| compound | symmetry | system | method | result |
|---|---|---|---|---|
| AlAu3Pd | No. 12 | neutral N interstitial, 30-atom simulation cell | HSE03 | N(E) within ~0.4 eV of EF 0.249 states/eV per atom |
| BLaMn2Si2 | No. 123 | C at the B position, 1/4 substitution | r²SCAN+rVV10 | N(E) within ~0.4 eV of EF 0.409 states/eV per atom; spin polarisation in the vicinity of the Fermi level -19.52 %; net spin magnetisation per cell 21.08 Bohr magnetons; highest spin magnetic moment among all atomic sites 2.803 Bohr magnetons |
| AgInSr6 | No. 12 | neutral In interstitial, 32-atom simulation cell | vdW-DF3-opt1 | N(E) within ~0.4 eV of EF 0.970 states/eV per atom |
| BiN2SnTi4 | No. 187 | Sb at the Bi position, 1/4 substitution | HSE | N(E) within ~0.4 eV of EF 0.417 states/eV per atom |
| Cu4LaRh2 | No. 139 | Zr at the La position, 1/4 substitution | vdW-DF3-opt1 | N(E) within ~0.4 eV of EF 0.770 states/eV per atom |
| Al2CaPd4Y | No. 187 | La at the Y position, 1/4 substitution | r²SCAN | N(E) within ~0.4 eV of EF 0.477 states/eV per atom |
| BaSrMg4 | F-43m | neutral H interstitial, 24-atom cell | GGA-PBEsol | N(E) within ~0.4 eV of EF 0.756 states/eV per atom |
| Se8Sn3V | No. 164 | - | r²SCAN+D3(BJ) | N(E) within ~0.4 eV of EF 0.529 states/eV per atom; spin polarisation in the vicinity of the Fermi level 39.76 %; highest spin magnetic moment among all atomic sites 1.531 Bohr magnetons |